Simulation summary

[DFT (PBEsol)] Cs₂Cd₂SPo₂ (space group C2/m, No. 12), +3% [001] uniaxial strain: lowest zone-center optical phonon frequency (negative if imaginary) = 29.15 1/cm
[SevenNet-0 (machine-learned potential)] RuSi2 (space group I4/mcm): lowest zone-center optical phonon frequency (negative if imaginary) = -99.67 1/cm
[DFT (PBEsol)] Be₃ZnSeTe₃ (space group R3m, No. 160): lowest zone-center optical phonon frequency (negative if imaginary) = 42.76 1/cm, mean electronic dielectric constant ε_∞ = 7.590, n_avg (long-wavelength limit, mean over directions) = 2.755, signed birefringence (n_ε − n_ω) = 0.011
[rVV10+SOC] CsY2TlS4 (space group P-6m2), on the lattice of CsY2TlSe4: lowest zone-center optical phonon frequency (negative if imaginary) = 26.09 1/cm
[DFT (PBEsol)] NbMo₂C (space group Cmcm, No. 63): lowest zone-center optical phonon frequency (negative if imaginary) = 146.6 1/cm
[rVV10] α-Bi2SeO5 (space group Aem2): lowest zone-center optical phonon frequency (negative if imaginary) = 11.03 1/cm
[r2SCAN meta-GGA] Mg₂CdZn₃Se₆ (space group P3m1, No. 156): lowest zone-center optical phonon frequency (negative if imaginary) = 25.13 1/cm, mean electronic dielectric constant ε_∞ = 5.562, n_avg (long-wavelength limit, mean over directions) = 2.358
[DFT (PBEsol)] BaPtGe3 (space group I4mm): lowest zone-center optical phonon frequency (negative if imaginary) = 93.56 1/cm
[DFT (PBEsol)] Li2MgCdBiSb (space group Pmm2), +3.6% shear strain between [001] and [100]: lowest zone-center optical phonon frequency (negative if imaginary) = 44.76 1/cm
[DFT (PBEsol)] SnSeTe (space group C2/m, No. 12): lowest zone-center optical phonon frequency (negative if imaginary) = 42.39 1/cm
[DFT (PBEsol)] Y₂NiZnSi₂ (space group Pmm2, No. 25), pressure: 5 GPa (remark: doubtful: it relaxed to a cell whose proportions differ from the given one's by over 8%): lowest zone-center optical phonon frequency (negative if imaginary) = 122.5 1/cm
[DFT (PBEsol)] Ga3P2As (space group P-4m2): lowest zone-center optical phonon frequency (negative if imaginary) = 59.31 1/cm, direction-averaged lattice contribution to the thermal conductivity at 300 K = 33.90 W m-1 K-1, lattice thermal conductivity κ_⊥ (normal to c) at 300 K = 37.37 W m-1 K-1, κ_L along the c axis at 300 K = 26.95 W m-1 K-1, isotropic average of the lattice thermal conductivity tensor at 300 K in the absence of isotopic disorder = 34.78 W m-1 K-1